Calculated properties

1. L21 Ni2TiGa (2 1 1), ISPIN = 1: PBEsol vacuum work function 4.14 eV
2. KPd3Hg2 (11-20) [No. 191]: r²SCAN vacuum work function 3.59 eV
3. A15 Nb3Pt [Pm-3n], (110) surface: r²SCAN vacuum work function 3.99 eV
4. Ta3Rh (2 1 1) [No. 223]: PBEsol vacuum work function 4.17 eV
5. Ta2NbS6 (2 0 -1) [No. 12]: r2SCAN+D4 vacuum work function 5.45 eV
6. BaIn4 (1 1 2) [No. 139]: r²SCAN vacuum work function 3.63 eV
7. CaGdPt4 [F-43m], (100) surface: r²SCAN vacuum work function 3.37 eV
8. WPd7 [I4/mmm], (114) surface: r²SCAN vacuum work function 5.03 eV